DFT results

ZrN (space group Fm-3m), F randomly substituted for N, 12.0 defects per 100 lattice sites, i.e. 24% of the N sublattice / LDA on PBEsol geometries (remark: many defects may have changed form on relaxing) / electronic density of states at the Fermi energy, N(E_F): 0.38 states/(eV atom)
W2N (space group I41/amd), free-standing 0.43 nm thick (100) film, 2 atomic layers / RPBE on rescaled r2SCAN geometries / electronic density of states at the Fermi energy, N(E_F): 0.840 states/(eV atom)
OsSi (space group Pm-3m), freestanding 0.76-nm-thick (111)-oriented thin film, 9-layer slab, Si-terminated on both sides / PBEsol + non-self-consistent spin-orbit coupling on rescaled r2SCAN geometries / electronic density of states at the Fermi energy, N(E_F): 0.387 states/(eV atom)
Al2Au (space group Fm-3m), freestanding 0.5-nm-thick (100)-oriented thin film, 3-layer slab, Al-terminated on both sides / PBEsol on rescaled r2SCAN geometries / electronic density of states at the Fermi energy, N(E_F): 0.687 states/(eV atom)
Cu (space group Fm-3m), W randomly substituted for Cu, 12.0 defects per 100 lattice sites / PBEsol / electronic density of states at the Fermi energy, N(E_F): 0.46 states/(eV atom)
amorphous Ru45W30N25 (a-Ru45W30N25), generated by melt quenching / PBEsol (remark: a learned potential made the glass) / D(E_F): 0.65 states/(eV atom)
CoSi2 (space group Fm-3m), Sn randomly substituted for Si, 2.9 defects per 100 lattice sites, i.e. 4% of the Si sublattice / LDA on PBEsol geometries / electronic density of states at the Fermi energy, N(E_F): 0.33 states/(eV atom)
Re (space group P63/mmc), free-standing 1.25 nm diameter [2-1-10] nanowire, 23 atoms per repeat / PBEsol + non-self-consistent spin-orbit coupling on rescaled r2SCAN geometries / electronic density of states at the Fermi energy, N(E_F): 0.921 states/(eV atom)
AlNi (space group Pm-3m), Ge randomly substituted for Al, 6.1 defects per 100 lattice sites, i.e. 12% of the Al sublattice / PBEsol / electronic density of states at the Fermi energy, N(E_F): 0.39 states/(eV atom)
Mo3Si (space group Pm-3n), randomly placed interstitial O atoms, 12.0 per 100 lattice sites / r2SCAN on PBEsol geometries (remark: the interstitials may not be on their most stable site) / electronic density of states at the Fermi energy, N(E_F): 0.50 states/(eV atom)
Ni2Si (space group Pnma), freestanding 0.92-nm-thick (010)-oriented thin film, 5-layer slab / r2SCAN / electronic density of states at the Fermi energy, N(E_F): 0.555 states/(eV atom)
Ta2Si (space group I4/mcm), free-standing wire, 0.98 nm across and running along [001],, modeled as a periodic Ta16Si8 cell of 24 atoms / RPBE on rescaled r2SCAN geometries (remark: partly reconstructed from the ideal cut; functionals differ widely on its moments) / electronic density of states at the Fermi energy, N(E_F): 0.685 states/(eV atom)